MgZr3Co2 (P4/mmm) was studied in DFT (PBEsol), where its lowest optical-branch frequency at the BZ center (negative for an imaginary mode) equals 65.39 1/cm.
Within PET-OMAD-S (machine-learned potential), Mg2YAu (Cmcm) is found to have a lowest optical-branch frequency at the BZ center (negative for an imaginary mode) of 59.18 1/cm.
Ni2SnSb (P-6m2) was studied in MACE-MPA-0 (machine-learned potential), where its lowest optical-branch frequency at the BZ center (negative for an imaginary mode) equals 127.0 1/cm.
Ca6ZnAl (I4/mmm) was studied in PET-OMat-S (machine-learned potential), where its lowest optical-branch frequency at the BZ center (negative for an imaginary mode) equals 65.76 1/cm.
Within DFT (PBEsol), RuCuO4 (P21/c) is found to have a lowest optical-branch frequency at the BZ center (negative for an imaginary mode) of 120.4 1/cm.
ordered Mg0.2Cd0.8O (I4/mmm) was studied in DFT (PBEsol), where its lowest optical-branch frequency at the BZ center (negative for an imaginary mode) equals 60.59 1/cm.
V2Sn3Se10 (C2/m) was studied in rVV10, where its lowest optical-branch frequency at the BZ center (negative for an imaginary mode) equals -92.89 1/cm.
Within PET-MAD-S 1.6+D3(BJ) (machine-learned potential), GaAl4As4Sb (I-4m2) is found to have a lowest optical-branch frequency at the BZ center (negative for an imaginary mode) of 60.10 1/cm.
Within PET-OMat-S (machine-learned potential), Ti3FeIr2 (P4/mmm) is found to have a lowest optical-branch frequency at the BZ center (negative for an imaginary mode) of 53.93 1/cm.
Pd8Al (I4/mmm) was studied in DFT (PBEsol), where its lowest optical-branch frequency at the BZ center (negative for an imaginary mode) equals 111.9 1/cm.
Nb2Fe (I4/mcm) was studied in MEAM (force field), where its lowest optical-branch frequency at the BZ center (negative for an imaginary mode) equals 105.4 1/cm.
Within DFT (PBEsol), Ag9Cu (Pmmm) is found to have a lowest optical-branch frequency at the BZ center (negative for an imaginary mode) of 27.72 1/cm.
ordered In0.6Al0.4P (Cm) was studied in PET-MAD-S 1.6 (machine-learned potential), where its lowest optical-branch frequency at the BZ center (negative for an imaginary mode) equals 64.89 1/cm.
MnCoAlB2 (Amm2) was studied in r2SCAN meta-GGA, where its lowest optical-branch frequency at the BZ center (negative for an imaginary mode) equals 188.6 1/cm.
Within PET-OMat-S (machine-learned potential), RhNiAl2 (Fm-3m) is found to have a lowest optical-branch frequency at the BZ center (negative for an imaginary mode) of 164.3 1/cm.
Within PET-OMat-S (machine-learned potential), Zr2Ti2CN3 (R3m) is found to have a lowest optical-branch frequency at the BZ center (negative for an imaginary mode) of 115.0 1/cm.